HfNiSi2 (P4/nmm) was studied in PBEsol, where its V/N equals 14.5 Å3/atom.
Within MACE-MPA-0 (machine-learned potential), LaScTiRuO6 (R3) is found to have a V/N of 12.5 Å3/atom.
CaCu4SbAs (Cmmm, orthorhombic) was studied in PBEsol, where its V/N equals 16.4 Å3/atom.
Within r2SCAN, Sc3O (R-3c, rhombohedral) is found to have a V/N of 17.8 Å3/atom.
CaAu2AgAl2 (P-3m1, trigonal) was studied in PBEsol, where its V/N equals 19.1 Å3/atom.
Nb8W (I4/mmm) was studied in r2SCAN, where its V/N equals 17.7 Å3/atom.
Within PBEsol, Fe12Si3Ge (Pm-3m, cubic) is found to have a V/N of 10.7 Å3/atom.
Ag5Al (Cmmm, orthorhombic) was studied in LDA, where its V/N equals 15.8 Å3/atom.